Simulation summary

r²SCAN gives Al2C4W5 in R3m, rhombohedral a magnetization M of 0.00 μB per atom.
r2SCAN+rVV10 gives Ba2Cu2Te5Th in C2/m, monoclinic a theoretical density of 6.69 g cm⁻³, an E_compound − E_competing phases of -15 meV atom⁻¹ and an E_coh per atom of 4.48 eV per atom.
r²SCAN gives a neutral Al vacancy in Al2Se4Zn in I-4, tetragonal a M_tot(with vacancy) − M_tot(pristine) of 1 Bohr magnetons.
r²SCAN predicts that BaB4O7 in Pmn21 has a magnetization M of 0.00 μB per atom.
RPBE gives the (001) surface of GdNiBC in P4/nmm a ΔE_N (RPBE) of -0.38 eV, a ΔE_O (RPBE) of -0.41 eV and a RPBE adsorption energy difference E_ads(N) − E_ads(O) of 0.03 eV.
r²SCAN predicts that HoPt in Pnma, orthorhombic has a theoretical density of 13.90 g cm⁻³ and an electronic density of states at the Fermi level N(EF) of 0.53 per eV per atom.
r²SCAN gives B2CCo2Sc in I4/mmm, tetragonal a theoretical density of 5.46 g cm⁻³, an E_compound − E_competing phases of 52 meV atom⁻¹, an E_coh per atom of 6.00 eV per atom and an electronic density of states at the Fermi level N(EF) of 0.34 per eV per atom.
r2SCAN+rVV10 gives N3ReSi in P-3m1, trigonal a calculated band-gap energy of 0.00 eV.